a Si dangling bond (backed by three C) near the interface of nitrided SiO2 on the polar faces of 4H-SiC, 0.7 Å into the 4H-SiC from interface 1, the Si face, (0001), of 4H-SiC against nitrided SiO2, total charge +1, reaction: Si-H + H on an anion → bare Si + H2 / DFT-HSE06 (remark: one path at one site in one model; this method missed its lab check) / forward barrier 1.16 eV / reverse barrier 0.09 eV / reaction energy (final less initial state) 1.08 eV